Relaxed structures from a DFT study of interstitial Li at the As core of the 90° Shockley partial in GaAs (F-43m)

They can include metastable forms and reference structures, such as a clean host or a free molecule. Learned potentials proposed many of the starting structures, and made any amorphous part.

The defect in the dipole's cell (As288Ga288Li, charge -1), relaxed in r2SCAN:
577
Lattice="19.6274 -19.6999 0.0151 21.968 19.6999 -0.0305 0 0 16.0337" pbc="T T T"
As 20.446 -16.826 0.039
Ga 22.732 -15.996 0.028
As 15.686 -13.532 0.028
As 22.632 -13.538 0.017
Ga 18.007 -12.71 0.024
As 10.982 -10.246 0.031
As 17.972 -10.249 0.016
Ga 13.316 -9.41 0.008
Ga 20.292 -9.434 0.009
As 20.322 -6.975 0.005
Ga 29.51 -6.199 -0.002
Ga 8.593 -6.111 0.026
Ga 15.702 -6.136 0.004
As 36.23 -3.785 -0.007
As 8.504 -3.656 0.027
Ga 3.817 -2.869 0.035
Ga 18.185 -2.865 -0.002
As 18.526 -0.421 -0.003
As 38.252 -0.433 -0.002
As 35.454 2.82 0.023
As 21.14 2.874 -0.01
Ga 30.595 3.599 0.047
Ga 37.764 3.705 0.013
Ga 16.643 3.758 -0.007
As 30.609 6.095 0.02
As 16.711 6.192 -0.005
As 23.579 6.163 -0.008
Ga 19.003 7.001 -0.007
Ga 25.907 6.976 0
Ga 32.943 6.965 0.012
As 19.02 9.446 -0.001
As 25.945 9.437 -0.001
Ga 14.432 10.213 0.008
Ga 21.318 10.266 -0.003
Ga 28.268 10.265 0.012
As 14.406 12.648 0.04
As 21.282 12.717 0.003
As 28.246 12.728 -0.001
Ga 16.689 13.477 -0.009
Ga 23.583 13.541 0.001
As 23.482 15.994 0.004
Ga 18.855 16.8 0
As 3.489 -0.417 0.114
Ga 1.163 0.418 0.08
Ga 7.914 0.398 0.067
Ga 31.883 -3.018 0.154
Ga 13.888 0.622 0.269
As 32.448 -0.628 0.625
Ga 11.647 0.612 1.306
As 34.695 -0.607 1.787
Ga 12.178 -6.045 1.949
As 12.241 -3.565 1.857
As 28.756 -0.473 1.889
Ga 24.317 0.421 1.921
As 10.974 2.932 1.897
Ga 8.708 7.01 1.943
As 16.986 -16.82 2.041
Ga 19.289 -15.989 2.039
As 19.174 -13.535 2.025
As 26.05 -13.507 1.992
Ga 14.473 -12.745 2.029
Ga 21.479 -12.717 2.017
As 14.467 -10.261 2.018
As 21.441 -10.261 2.01
As 28.307 -10.26 1.982
Ga 30.617 -9.508 1.99
Ga 9.815 -9.382 2.035
Ga 16.803 -9.432 2.02
Ga 23.743 -9.434 2.005
As 30.605 -7.084 1.989
As 16.838 -6.963 2.022
As 23.767 -6.983 1.998
As 9.828 -6.892 2.023
Ga 19.175 -6.152 2.01
Ga 26.073 -6.175 1.988
As 5.031 -3.672 2.045
As 19.299 -3.691 2.012
As 26.161 -3.719 1.977
Ga 35.104 -3.024 2.011
Ga 21.636 -2.858 1.991
Ga 28.468 -2.933 1.977
Ga 14.683 -2.805 1.98
As 21.961 -0.41 1.978
Ga 17.497 0.416 2.028
Ga 39.277 0.422 2.023
As 4.247 2.869 2.017
As 17.717 2.874 1.999
As 24.635 2.869 1.975
Ga 34.154 3.561 2.013
Ga 20.019 3.705 1.998
Ga 27.011 3.658 1.98
Ga 6.499 3.753 1.969
Ga 13.216 3.822 1.966
As 27.088 6.132 1.991
As 34.103 6.07 2.004
As 13.273 6.239 1.994
As 20.125 6.161 1.999
Ga 29.433 6.947 2.024
Ga 15.576 6.991 2.001
Ga 22.434 6.989 1.999
As 15.581 9.424 2.012
As 22.47 9.445 2.004
As 29.462 9.434 2.01
Ga 17.867 10.253 2.007
Ga 24.784 10.272 2.004
As 17.825 12.698 2.013
As 24.761 12.73 2.007
Ga 20.111 13.528 2.006
Ga 27.078 13.569 2.01
As 20.001 15.979 2.009
Ga 22.282 16.815 2.004
As 21.97 19.273 2.018
Ga 32.893 -6.307 2.086
Ga 7.349 -2.792 2.077
As 15.21 -0.396 2.059
Ga 4.673 0.423 2.097
As 31.704 2.759 2.094
As 32.857 -3.884 2.178
As 7.051 -0.338 2.219
Ga 31.025 0.364 2.323
As 11.758 -0.359 3.636
Ga 11.194 -2.747 3.918
Ga 27.654 0.373 3.889
Ga 9.864 3.8 3.928
As 9.85 6.23 3.939
As 20.443 -16.828 4.041
Ga 22.734 -16 4.036
As 15.677 -13.548 4.028
As 22.62 -13.548 4.022
Ga 17.999 -12.722 4.026
Ga 24.911 -12.726 4.01
As 10.983 -10.259 4.03
As 17.97 -10.262 4.019
As 24.864 -10.28 4.006
Ga 27.16 -9.482 3.991
Ga 13.307 -9.383 4.011
Ga 20.29 -9.443 4.013
As 20.323 -6.986 4.008
As 27.153 -7.05 3.992
As 13.324 -6.895 3.988
Ga 29.462 -6.336 3.992
Ga 22.636 -6.157 3.999
Ga 15.681 -6.106 4.023
Ga 8.674 -5.999 4.034
As 29.452 -3.924 3.966
As 22.749 -3.701 3.99
As 15.776 -3.64 4.031
As 8.704 -3.494 4.041
Ga 3.783 -2.878 4.035
Ga 25.064 -2.881 3.976
Ga 18.158 -2.847 4.014
As 3.447 -0.423 4.038
As 25.341 -0.428 3.957
As 38.071 -0.431 3.962
Ga 1.122 0.413 4.032
Ga 14.056 0.4 4.046
Ga 20.865 0.421 4.016
Ga 35.676 0.391 3.98
As 28.147 2.811 4.002
As 35.41 2.847 4.01
As 14.288 2.873 3.955
As 21.154 2.873 3.996
As 7.581 2.995 3.997
Ga 16.582 3.69 3.997
Ga 23.488 3.699 3.986
Ga 37.748 3.689 4.002
As 16.681 6.144 4.005
As 30.598 6.096 4.045
As 23.595 6.162 3.995
Ga 32.943 6.948 4.009
Ga 12.14 7.017 3.996
Ga 18.978 6.973 4.004
Ga 25.924 6.985 3.991
As 12.13 9.441 3.998
As 19.004 9.426 4.01
As 25.969 9.455 4.001
Ga 14.438 10.199 4.024
Ga 21.303 10.256 4.007
Ga 28.297 10.303 4.005
As 21.265 12.71 4.012
As 28.308 12.785 4.006
Ga 16.675 13.503 4.024
Ga 23.566 13.534 4.007
As 23.455 15.987 4.008
Ga 18.833 16.816 4.005
As 36.208 -3.748 4.056
As 18.517 -0.403 4.072
Ga 30.562 3.607 4.084
As 14.416 12.622 4.058
Ga 31.673 -3.055 4.168
Ga 8.085 0.609 4.302
As 31.143 -0.649 4.583
Ga 10.319 0.603 5.335
As 28.868 -0.646 5.738
As 10.948 2.925 5.91
As 16.957 -16.83 6.041
Ga 19.268 -16.006 6.04
As 19.16 -13.547 6.033
As 26.046 -13.509 6.027
Ga 14.512 -12.702 6.029
Ga 21.468 -12.729 6.027
As 21.427 -10.273 6.02
As 28.306 -10.268 5.995
As 14.487 -10.234 6.012
Ga 30.608 -9.487 6.016
Ga 9.821 -9.388 6.03
Ga 16.819 -9.423 6.021
Ga 23.729 -9.45 6.008
As 30.592 -7.065 6.019
As 16.853 -6.964 6.012
As 23.746 -7 6.005
As 9.829 -6.899 6.036
Ga 19.186 -6.152 6.012
Ga 26.051 -6.21 5.998
Ga 12.176 -6.048 6.012
As 26.107 -3.764 5.987
As 5.003 -3.701 6.027
As 19.312 -3.697 6.004
As 12.23 -3.562 6.01
Ga 28.409 -3.045 5.954
Ga 21.648 -2.866 6
Ga 35.034 -2.904 6.046
Ga 7.308 -2.812 6.023
As 21.979 -0.419 6.008
As 34.716 -0.449 6.026
Ga 24.299 0.426 5.984
Ga 39.216 0.406 5.998
As 4.238 2.873 6.027
As 17.697 2.869 6.007
As 24.62 2.874 5.997
Ga 13.237 3.719 5.969
Ga 20.014 3.691 5.998
Ga 26.979 3.681 5.98
Ga 34.232 3.672 6.048
Ga 6.502 3.752 6.025
As 27.07 6.149 6.006
As 34.16 6.143 6.008
As 13.26 6.167 5.986
As 20.122 6.151 6.004
Ga 8.71 6.997 5.96
Ga 15.556 6.969 6.011
Ga 22.433 6.977 5.999
Ga 29.396 6.988 5.99
As 15.572 9.409 6.029
As 22.467 9.435 6.006
As 29.457 9.458 6.021
Ga 17.859 10.247 6.014
Ga 24.78 10.257 6.004
As 17.82 12.695 6.025
As 24.75 12.715 6.006
Ga 20.103 13.539 6.012
Ga 27.064 13.547 6.003
As 19.994 15.994 6.014
Ga 22.277 16.826 6.01
As 21.961 19.284 6.001
Ga 32.887 -6.284 6.065
As 32.833 -3.865 6.121
Ga 14.641 -2.777 6.058
As 6.76 -0.403 6.102
Ga 4.48 0.41 6.069
Ga 17.323 0.423 6.069
As 31.892 2.831 6.078
As 14.93 -0.327 6.198
Ga 32.386 0.418 6.342
As 10.205 -0.387 7.642
Ga 10.816 -2.773 7.918
As 25.487 -0.431 7.928
Ga 27.889 0.377 7.858
Ga 9.877 3.773 7.928
As 20.433 -16.832 8.045
Ga 22.722 -16.004 8.039
As 15.685 -13.544 8.034
As 22.621 -13.548 8.031
Ga 18.006 -12.714 8.04
Ga 24.901 -12.692 8.019
As 17.969 -10.252 8.031
As 24.865 -10.254 8.015
As 10.984 -10.241 8.045
Ga 27.166 -9.463 7.998
Ga 13.322 -9.41 8.017
Ga 20.29 -9.437 8.026
As 20.32 -6.978 8.022
As 27.166 -7.027 8.005
As 13.356 -6.938 7.996
Ga 29.465 -6.253 8.018
Ga 22.637 -6.157 8.014
Ga 8.595 -6.113 8.04
Ga 15.706 -6.136 8.019
As 29.478 -3.827 7.993
As 8.506 -3.658 8.042
As 15.83 -3.681 8.012
As 22.754 -3.697 8.009
As 36.184 -3.733 8.047
Ga 3.81 -2.867 8.042
Ga 18.19 -2.866 8.014
Ga 25.076 -2.874 7.996
As 18.532 -0.422 8.013
As 38.165 -0.431 8.028
Ga 20.853 0.421 7.995
As 28.171 2.829 7.964
As 35.444 2.801 8.026
As 7.635 2.877 8.005
As 21.143 2.871 8.006
As 14.363 3.004 8.006
Ga 30.57 3.556 8.031
Ga 23.476 3.702 8.001
Ga 37.749 3.688 8.03
Ga 16.644 3.758 8.012
As 30.586 6.103 8.007
As 9.844 6.205 7.96
As 16.711 6.192 8.016
As 23.581 6.159 8.009
Ga 12.141 6.986 7.987
Ga 19.003 7.002 8.009
Ga 25.908 6.976 8.011
Ga 32.968 6.977 7.998
As 12.133 9.415 7.994
As 19.019 9.447 8.015
As 25.944 9.436 8.015
Ga 14.427 10.225 8.031
Ga 21.316 10.271 8.01
Ga 28.265 10.265 8.025
As 21.277 12.722 8.012
As 28.246 12.727 8.016
Ga 16.661 13.523 8.021
Ga 23.578 13.545 8.01
As 23.475 15.998 8.008
Ga 18.82 16.814 8.018
Ga 31.739 -3.004 8.12
As 3.462 -0.417 8.107
Ga 35.804 0.316 8.106
Ga 1.121 0.409 8.056
Ga 7.915 0.397 8.081
As 14.391 12.66 8.066
Ga 13.888 0.623 8.286
As 32.228 -0.688 8.438
Ga 11.647 0.613 9.323
As 12.241 -3.566 9.873
Ga 24.324 0.415 9.943
As 10.974 2.933 9.914
As 19.173 -13.539 10.041
As 26.049 -13.508 10.007
Ga 21.478 -12.721 10.034
As 21.437 -10.265 10.028
As 28.309 -10.258 9.999
As 14.472 -10.248 10.036
Ga 30.619 -9.498 10.009
Ga 16.812 -9.426 10.038
Ga 23.738 -9.44 10.023
As 30.609 -7.075 10.008
As 16.841 -6.96 10.039
As 23.758 -6.99 10.019
As 9.829 -6.893 10.04
Ga 19.179 -6.15 10.028
Ga 26.062 -6.187 10.009
Ga 12.18 -6.046 9.966
As 19.302 -3.69 10.031
As 26.143 -3.734 10.006
Ga 28.447 -2.954 9.999
Ga 21.64 -2.859 10.012
Ga 14.684 -2.806 9.996
As 28.718 -0.496 9.953
As 21.964 -0.41 9.998
Ga 17.498 0.415 10.042
Ga 39.297 0.409 10.02
As 4.242 2.869 10.028
As 17.718 2.872 10.015
As 24.638 2.866 9.996
Ga 20.021 3.703 10.013
Ga 27.013 3.652 10.001
Ga 6.496 3.751 9.984
Ga 13.215 3.825 9.983
As 27.077 6.128 10.011
As 34.152 6.078 10.033
As 13.273 6.242 10.012
As 20.127 6.159 10.013
Ga 8.707 7.012 9.961
Ga 15.575 6.996 10.019
Ga 22.434 6.99 10.013
As 15.579 9.431 10.029
As 22.469 9.447 10.016
As 29.462 9.442 10.031
Ga 17.865 10.26 10.018
Ga 24.781 10.275 10.018
As 17.823 12.706 10.019
As 24.759 12.734 10.018
Ga 20.11 13.533 10.017
Ga 27.075 13.571 10.024
As 20.003 15.98 10.011
Ga 22.282 16.814 10.01
As 21.986 19.271 10.016
As 16.983 -16.83 10.054
Ga 19.283 -15.995 10.05
Ga 14.542 -12.721 10.05
Ga 9.818 -9.382 10.052
Ga 32.883 -6.231 10.098
As 32.854 -3.806 10.143
As 5.027 -3.669 10.054
Ga 7.346 -2.791 10.089
Ga 35.091 -2.831 10.061
As 15.21 -0.397 10.075
As 34.64 -0.44 10.098
Ga 4.659 0.421 10.095
As 31.737 2.682 10.098
Ga 34.241 3.507 10.058
Li 31.773 5.216 10.065
Ga 29.402 6.965 10.05
As 7.042 -0.338 10.227
Ga 31.031 0.249 10.289
As 11.757 -0.36 11.651
Ga 11.192 -2.747 11.934
Ga 27.632 0.372 11.927
Ga 35.968 0.367 11.926
Ga 9.862 3.803 11.944
As 22.623 -13.547 12.039
Ga 18.018 -12.711 12.046
Ga 24.913 -12.724 12.027
As 17.978 -10.253 12.039
As 24.867 -10.278 12.023
Ga 27.163 -9.478 12.008
Ga 13.314 -9.379 12.037
Ga 20.296 -9.438 12.032
As 20.325 -6.982 12.028
As 27.158 -7.046 12.011
As 13.324 -6.893 12.007
Ga 29.467 -6.325 12.007
Ga 22.637 -6.156 12.021
Ga 15.682 -6.105 12.042
As 29.468 -3.914 11.988
As 22.75 -3.701 12.016
As 36.238 -3.74 12.03
As 15.775 -3.639 12.048
Ga 3.784 -2.878 12.048
Ga 25.065 -2.885 12.008
Ga 18.157 -2.846 12.031
As 3.459 -0.422 12.049
As 25.328 -0.431 11.991
Ga 1.14 0.416 12.037
Ga 20.86 0.422 12.031
As 28.142 2.805 12.028
As 14.288 2.872 11.97
As 21.154 2.874 12.013
As 7.578 2.997 12.013
Ga 16.582 3.689 12.012
Ga 23.488 3.701 12.003
Ga 37.773 3.7 12.027
As 16.682 6.144 12.019
As 9.851 6.234 11.957
As 23.593 6.164 12.012
Ga 12.141 7.024 12.014
Ga 18.979 6.972 12.016
Ga 25.92 6.991 12.013
As 12.133 9.449 12.016
As 19.007 9.423 12.017
As 25.966 9.46 12.017
Ga 14.437 10.223 12.036
Ga 21.305 10.257 12.021
Ga 28.292 10.307 12.029
As 21.269 12.709 12.021
As 28.305 12.789 12.022
Ga 16.686 13.519 12.029
Ga 23.568 13.535 12.021
As 23.458 15.987 12.018
Ga 18.873 16.813 12.029
As 20.442 -16.828 12.055
Ga 22.733 -16 12.05
As 15.701 -13.538 12.059
As 10.984 -10.244 12.054
Ga 8.671 -5.998 12.052
As 8.701 -3.492 12.056
As 18.514 -0.403 12.088
As 38.29 -0.431 12.063
Ga 14.055 0.399 12.062
As 35.475 2.823 12.07
Ga 30.574 3.52 12.136
As 30.586 6.081 12.111
Ga 32.971 6.975 12.071
As 14.418 12.653 12.058
Ga 31.697 -3.048 12.164
Ga 8.077 0.609 12.314
As 31.219 -0.642 12.657
Ga 10.314 0.602 13.348
As 28.903 -0.613 13.756
As 10.946 2.924 13.925
As 26.049 -13.505 14.045
Ga 21.48 -12.72 14.046
As 21.437 -10.264 14.039
As 28.313 -10.258 14.012
As 14.489 -10.229 14.035
Ga 30.615 -9.473 14.035
Ga 16.822 -9.42 14.04
Ga 23.739 -9.441 14.025
As 16.853 -6.961 14.031
As 23.758 -6.991 14.025
As 30.61 -7.046 14.034
Ga 19.186 -6.15 14.031
Ga 26.065 -6.198 14.016
Ga 12.175 -6.047 14.032
As 26.139 -3.752 14.013
As 5.001 -3.698 14.044
As 19.308 -3.696 14.023
As 12.228 -3.561 14.027
Ga 28.443 -3.009 13.971
Ga 21.643 -2.865 14.02
Ga 35.104 -2.92 14.028
Ga 7.306 -2.811 14.04
As 34.893 -0.455 13.951
As 21.965 -0.417 14.027
Ga 24.279 0.434 14.004
Ga 39.375 0.427 14.047
As 4.237 2.875 14.044
As 17.696 2.869 14.022
As 24.619 2.88 14.014
Ga 13.236 3.717 13.984
Ga 20.013 3.692 14.014
Ga 26.98 3.689 14.007
Ga 6.501 3.755 14.042
As 13.261 6.166 14.001
As 20.121 6.152 14.02
As 27.068 6.155 14.022
Ga 8.713 7.004 13.978
Ga 15.556 6.97 14.023
Ga 22.432 6.979 14.017
As 15.573 9.412 14.036
As 22.466 9.436 14.022
As 29.457 9.456 14.036
Ga 17.866 10.237 14.023
Ga 24.779 10.26 14.024
As 17.836 12.681 14.022
As 24.749 12.717 14.023
Ga 20.119 13.527 14.032
Ga 27.063 13.549 14.021
As 20.022 15.978 14.033
Ga 22.302 16.821 14.035
As 16.985 -16.824 14.072
Ga 19.287 -15.994 14.065
As 19.174 -13.537 14.055
Ga 14.521 -12.696 14.054
Ga 9.819 -9.384 14.061
As 9.827 -6.896 14.054
Ga 32.907 -6.268 14.079
As 32.881 -3.837 14.126
Ga 14.639 -2.777 14.074
As 6.759 -0.401 14.12
Ga 4.479 0.412 14.09
Ga 17.32 0.424 14.085
As 31.935 2.799 14.138
Ga 34.266 3.682 14.056
As 34.168 6.151 14.055
Ga 29.397 6.984 14.098
As 22.068 19.285 14.052
As 14.928 -0.328 14.214
Ga 32.632 0.407 14.356
As 10.204 -0.386 15.658
Ga 10.815 -2.772 15.936
As 25.476 -0.422 15.938
Ga 27.87 0.401 15.859
Ga 9.876 3.772 15.944
Ga 24.912 -12.678 16.037
As 24.882 -10.235 16.032
Ga 27.187 -9.436 16.015
As 27.204 -6.989 16.021
As 13.354 -6.939 16.014
Ga 22.64 -6.153 16.03
As 15.827 -3.681 16.03
As 22.758 -3.694 16.024
As 29.566 -3.745 16.015
Ga 25.078 -2.866 16.006
Ga 20.844 0.425 16.013
Ga 35.941 0.371 15.956
As 28.185 2.845 15.98
As 7.634 2.878 16.023
As 14.363 3.002 16.021
Ga 23.472 3.706 16.017
As 9.845 6.205 15.976
Ga 12.142 6.984 16.002
As 12.136 9.413 16.008
